{"compound": "MnTiN2", "space_group": "P63/mmc", "method": "SevenNet-l3i5 (machine-learned potential)", "remark": "not the ground state", "K0 [GPa]": 254}
{"compound": "tetragonal Mn₆PtNiN₂", "space_group": "No. 123", "method": "r2SCAN+rVV10", "density of states within about 0.2 eV of the Fermi energy [states/eV per atom]": 1.176}
{"compound": "trigonal GeSi₅", "space_group": "No. 156", "system": "at 2 gigapascals", "method": "GFN1-xTB (tight binding)", "calculated bandgap [eV]": 0.4}
{"compound": "trigonal MgCd₄ZnS₆", "space_group": "No. 156", "system": "-2.4% (10-10) biaxial strain", "method": "r2SCAN meta-GGA", "c [Å]": 19.56, "ρ [g/cm3]": 4.316, "mean nearest-neighbour (NN) spacing [Å]": 2.449, "shortest Cd nearest-neighbour distance [Å]": 2.508, "distance from cadmium to the furthest atom in its first coordination sphere [Å]": 2.528, "out-of-plane strain normal to (10-10) [%]": 2.723}
{"compound": "hexagonal Y₃CdAlS₇", "space_group": "No. 173", "system": "-0.75% (0001) biaxial strain", "method": "PBE0@PBE", "calculated bandgap [eV]": 3.9}
{"compound": "tetragonal CrTeO₆", "space_group": "No. 99", "method": "GGA-PBEsol", "ρ [g/cm3]": 4.441, "mean nearest-neighbour (NN) spacing [Å]": 1.765, "length of lattice vector a [Å]": 5.167, "c [Å]": 3.860, "mean bond length between the Te site and its 5 nearest neighbours [Å]": 1.905}
{"compound": "monoclinic ordered W₀.₅Mo₀.₅S₂", "space_group": "No. 8", "system": "-3.6% (100) biaxial strain", "method": "r2SCAN+D3(BJ)", "distance from molybdenum to the furthest atom in its first coordination sphere [Å]": 2.383, "out-of-plane strain normal to (100) [%]": 1.941}
{"compound": "tetragonal Sr₃Fe₂O₅Br₂", "space_group": "No. 139", "method": "DFT-LDA", "remark": "not the ground state", "calculated bandgap [eV]": 0.0}
{"compound": "FeB-type TiSi", "system": "+1.5% uniaxial strain parallel to [001]", "method": "GGA-PBE", "calculated bandgap [eV]": 0.0, "experiment": "unstrained TiSi (Pnma): band gap 0 eV (metallic, no gap)"}
{"compound": "orthorhombic ordered Si₀.₁Ge₀.₉", "space_group": "No. 44", "method": "GFN1-xTB (tight binding)", "remark": "doubtful: the gap is so narrow that the bands may be crossed or inverted", "calculated minimum direct band gap [eV]": 0.090}
{"compound": "AlS", "system": "sheet", "method": "HSE06@PBE", "calculated minimum direct band gap [eV]": 3.840}
{"compound": "Ag2Cu3InSn2", "space_group": "Pm", "system": "-1% biaxial strain in the (100) plane", "method": "r2SCAN meta-GGA", "length of lattice vector a [Å]": 5.411, "unit cell dimension b [Å]": 4.150, "c [Å]": 6.400, "ρ [g/cm3]": 8.829, "mean nearest-neighbour (NN) spacing [Å]": 2.648, "shortest Cu nearest-neighbour distance [Å]": 2.491}